Simulation summary

[r²SCAN+rVV10] monoclinic Sn3S4 (space group No. 12): density = 4.75 g/cm³, energy above competing phases = 90 meV/atom, cohesive energy = 3.68 eV/atom
[r²SCAN] hexagonal Fe3Sn: density = 8.39 g/cm³, energy above competing phases = 64 meV/atom, cohesive energy = 4.25 eV/atom, states at Fermi level = 0.56 per eV per atom